Compound; Space group; Case; Theory; Remark; Result
h-BN; P63/mmc; Mg on B's site next to interstitial H, at the measured lattice, charge -1, spin 1/2, about Cs symmetry, nucleus: H with 1 N at 1.02 Å and 1 Mg at 2.07 Å, part of the defect, 4.12 Å from the atom with the most spin; r2SCAN on HSE06 geometries; this charge is never the stable one; "isotropic hyperfine constant a of the ¹H nucleus -2.36 MHz; electron–nuclear dipolar coupling A_dip of ¹H (A∥ = A_iso + 2A_dip) 2.25 MHz; spin density integrated over the atom's Voronoi cell 0.004 electrons"
ZnO (zinc monoxide); -; Ag_Zn-H_i pair, charge +1, spin 1/2, about Cs symmetry, nucleus: H with 1 O at 0.97 Å and 1 Ag at 2.05 Å, part of the defect, 2.05 Å from the atom with the most spin; HSE06; sensitive to the k-mesh; "isotropic hyperfine constant a of the ¹H nucleus 1.05 MHz; electron–nuclear dipolar coupling A_dip of ¹H (A∥ = A_iso + 2A_dip) 2.75 MHz; spin density integrated over the atom's Voronoi cell -0.009 electrons; integrated p spin density inside the atomic PAW sphere -0.001 electrons"